DFT results

* In4AlSb5 (I-4): r2SCAN meta-GGA volume 34 Å³/atom
* ZrSn3S3Se5 (P3m1): r²SCAN+rVV10 energy of formation -0.8 eV/atom
* Y3PdAg2 (P4/mmm): r2SCAN meta-GGA (remark: without LO-TO splitting) top optical phonon 161 cm-1
* ZrCu2Ga (Fm-3m), uniaxially strained by -0.75% along [111]: SevenNet-0 (machine-learned potential) volume 15 Å³/atom
* HfWMo2Te8 (C2): SCAN (remark: doubtful: it includes the strain energy of another functional's geometry) energy of formation -0.3 eV/atom
* Ga2AlBN4 (P-42m), applied [100]–[001] shear of +0.75%: mBJ calculated band gap 3.9 eV
* TaRhIr2 (P4/mmm): MS-PBEl density of states within about 0.2 eV of the Fermi level 0.359 states/eV per atom, mean Fermi velocity 6.221 10⁵ m/s
* Fe2Pd (Fd-3m): HSE06 hybrid DFT calculated band gap 0.0 eV
* NaCl2 (I4/mmm): HSE06 hybrid DFT calculated smallest direct gap 4.301 eV
* HfAu4 (I4/m), uniaxially strained by +1% along [001]: r²SCAN+SOC density of states within about 0.2 eV of the Fermi level 0.271 states/eV per atom, energy relative to the unstrained cell 0.270 meV/atom, uniaxial stress, positive in tension 0.533 GPa
* SnGeO4 (Cmmm), +3% biaxial strain in the (001) plane, other dimensions held: r2SCAN meta-GGA mean distance to the nearest neighbour 1.966 Å, shortest distance from Ge to its first shell of neighbours 1.946 Å, longest distance from Ge to its first shell of neighbours 1.955 Å
* ZrGe (Cmcm), biaxial ε∥ = -3%, (001) plane: PET-OMAD-S (machine-learned potential) energy relative to the unstrained cell 23.86 meV/atom, mean in-plane stress, positive in tension -7.146 GPa